La5 Sb3 in P63/mcm / r2SCAN+rVV10 / bulk modulus B 56 GPa